Calculated properties

formula	space group	case	functional	result
Mg$_2$GeSiO$_6$	P2$_1$/c	-	DFT-LDA	hole effective mass (harmonic mean over directions) 1.512 m0
SrMnF6	R-3m	(11-20) surface, 10.7 Å film	PBEsol+U	computed bandgap energy 2.55 eV